DFT results

Crystal & Space group & Functional & Computed QP gap Eg (G₀W₀, no e–h interaction) [eV] \\
\hline
GeTe2Se2S6O18F6 & P-1 & G₀W₀@r²SCAN, before the exciton & 3.78 \\